PtCuAl3 (P3m1), neutral N in an interstitial position, 30-atom cell, from the pure elements by GGA-PBE (remark: doubtful: it includes the strain energy of another functional's geometry) -> defect formation energy -0.03 eV
RhO2 (P42/mnm), neutral O self-interstitial, 24-atom cell, O-rich by AM05 (remark: doubtful: it includes the strain energy of another functional's geometry) -> defect formation energy 3.07 eV
Ge3N4 (I-43d), neutral Ge monovacancy, 28-atom cell, N-rich by LDA (remark: doubtful: it includes the strain energy of another functional's geometry) -> defect formation energy 7.81 eV
GaAlS3 (P-1), neutral Al on the S site (next to 1 Al and 3 Ga), 30-atom cell, from the pure elements by GGA-PBEsol -> defect formation energy 2.90 eV
Si3CGe2 (Cm), neutral Si monovacancy (next to 2 C), 30-atom cell, from the pure elements by PET-MAD-S 1.6 (machine-learned potential) -> defect formation energy 1.94 eV
CuAl3 (C2/m), neutral Cu on the Al site (next to 9 Al and 3 Cu), 48-atom cell, Cu-rich by GGA-PBEsol -> defect formation energy -0.29 eV
Si2GeN4 (P21/m), neutral N monovacancy (site 2 of 4), 28-atom cell, from the pure elements by LDA -> defect formation energy 5.03 eV
KZn4As3 (P4/mmm), neutral Zn on the As site (8-fold site), 32-atom cell, from the pure elements by GGA-PBEsol -> defect formation energy 0.79 eV
Ti4NbN5 (C2/m), neutral Ti monovacancy (site 1 of 2), 30-atom cell, from the pure elements by GGA-PBEsol -> defect formation energy 3.29 eV
ZrTa2C3 (P-3m1), neutral Ta monovacancy, 24-atom cell, from the pure elements by PET-MAD-S 1.6 (machine-learned potential) -> defect formation energy 5.84 eV
TiPtSi (Pnma), neutral Pt-on-Ti antisite, 24-atom cell, from the pure elements by GGA-PBE -> defect formation energy 1.85 eV
HfTi2N3 (P2/m), neutral N monovacancy (site 3 of 4), 24-atom cell, from the pure elements by GGA-PBE -> defect formation energy 2.48 eV